Computed values

Formula, Space group, Functional, Remark, Result
RuCoNiSi6, P3m1, PET-OMat-S (machine-learned potential), -, shear modulus (Hill average) 39.76 GPa; Young's modulus (Hill average) 109.7 GPa; elastic constant C11 195.1 GPa; elastic constant C12 117.6 GPa; elastic constant C13 130.7 GPa; elastic constant C33 221.5 GPa
HgAlGaSe4, I-4, PET-MAD-S 1.6 (machine-learned potential), -, shear modulus (Hill average) 21.16 GPa; Young's modulus (Hill average) 53.29 GPa; elastic constant C11 54.57 GPa; elastic constant C12 23.28 GPa; elastic constant C13 30.53 GPa; elastic constant C33 54.69 GPa
HfW2N3, P-3m1, MACE-MPA-0 (machine-learned potential), doubtful: it relaxed to a cell whose proportions differ from the given one's by over 8%, shear modulus (Hill average) 33.22 GPa; Young's modulus (Hill average) 94.81 GPa; elastic constant C11 327.1 GPa; elastic constant C12 282.1 GPa; elastic constant C13 146.1 GPa; elastic constant C33 241.2 GPa
NbSiC2, P3m1, MACE-MPA-0 (machine-learned potential), -, shear modulus (Hill average) 46.45 GPa; Young's modulus (Hill average) 125.1 GPa; elastic constant C11 237.6 GPa; elastic constant C12 103.3 GPa; elastic constant C13 112.0 GPa; elastic constant C33 141.5 GPa
KLaZr2O6, Pmm2, SevenNet-0 (machine-learned potential), -, shear modulus (Hill average) 58.30 GPa; Young's modulus (Hill average) 151.7 GPa; Poisson's ratio (Hill average) 0.301; longitudinal speed of sound in a polycrystal 6.317 km/s; transverse speed of sound in a polycrystal 3.373 km/s; elastic Debye temperature 457.0 K
ordered Sn0.5Si0.5O2, F-43m, PBEsol, -, shear modulus (Hill average) 22.67 GPa; Young's modulus (Hill average) 63.63 GPa; elastic constant C11 124.3 GPa; elastic constant C12 101.9 GPa; elastic constant C44 36.23 GPa; Poisson's ratio (Hill average) 0.403
2H-Si0.5Ge0.5, -, PET-MAD-S 1.6 (machine-learned potential), -, shear modulus (Hill average) 49.00 GPa; Young's modulus (Hill average) 122.1 GPa; energy relative to the R3 structure -199.5 meV/atom; Poisson's ratio (Hill average) 0.246; Vickers hardness (empirical estimate) 7.400 GPa; longitudinal speed of sound in a polycrystal 6.104 km/s
B2NP, R3m, LDA, -, shear modulus (Hill average) 199.9 GPa; Young's modulus (Hill average) 464.3 GPa; elastic constant C11 469.2 GPa; elastic constant C12 94.67 GPa; elastic constant C13 77.53 GPa
beta-MgCl2, P-3m1, LDA, -, shear modulus (Hill average) 15.38 GPa; Young's modulus (Hill average) 38.84 GPa; Poisson's ratio (Hill average) 0.263
Mg2Al5, I4/mmm, SevenNet-l3i5 (machine-learned potential), -, shear modulus (Hill average) 10.35 GPa; Young's modulus (Hill average) 29.27 GPa; elastic constant C11 70.02 GPa; elastic constant C12 53.10 GPa; elastic constant C13 46.95 GPa; elastic constant C33 78.46 GPa
WCo, P-6m2, SevenNet-0 (machine-learned potential), -, shear modulus (Hill average) 65.25 GPa; Young's modulus (Hill average) 184.2 GPa; elastic constant C11 428.8 GPa; elastic constant C12 352.1 GPa; elastic constant C13 258.6 GPa; elastic constant C33 541.2 GPa
ordered Sn0.25Si1.25Ge0.5C, P3m1, SevenNet-0 (machine-learned potential), -, shear modulus (Hill average) 48.53 GPa; Young's modulus (Hill average) 128.0 GPa; elastic constant C11 180.7 GPa; elastic constant C12 78.77 GPa; elastic constant C13 84.22 GPa; elastic constant C33 210.2 GPa